Computed values

When an O atom (bonded to 3 In and 1 Ga; 3.42 Å from the defect) at an O vacancy holding one H (charge +1; as H on metal; the missing O was bonded to 2 In, 1 Ga and 1 Zn; nearest metals In at 2.1 Å, Zn at 2.2 Å, Ga at 2.2 Å, In at 2.8 Å and Ga at 3.3 Å) in melt-quenched amorphous InGaZnO4 (quench rate 3 K/ps) is calculated with r2SCAN meta-GGA (remark: such values missed their lab check; a learned potential made the glass; includes a lasting rearrangement of the glass), the quadrupole coupling C_Q of ¹⁷O is -2.63 MHz and the field-gradient asymmetry η is 0.55.